near-interfacial V_O in an amorphous La<sub>2</sub>O<sub>3</sub>/HfO<sub>2</sub> bilayer, both layers amorphous, mixed Hf/La coordination (2 Hf, 2 La), 0.5 Å inside a-HfO<sub>2</sub> from interface 1
functional: HISS
remark: one site in one model; shallow levels aren't counted; a lower structure may be missing
equilibrium trap charge state with E<sub>F</sub> at E<sub>v</sub> of a-La<sub>2</sub>O<sub>3</sub>: 2 e
stable charge state at the CBM of amorphous La<sub>2</sub>O<sub>3</sub>: -2 e

an O vacancy with added S near the interface of amorphous La2O3 on amorphous SiO2, 0.5 Å into the amorphous La2O3 from interface 1
functional: r2SCAN meta-GGA
remark: one site in one model; shallow levels aren't counted; includes a wider rearrangement of the stack; its depth differs with its charge
equilibrium trap charge state with E<sub>F</sub> at E<sub>v</sub> of a-La<sub>2</sub>O<sub>3</sub>: 2 e
stable charge state at the CBM of amorphous La<sub>2</sub>O<sub>3</sub>: -2 e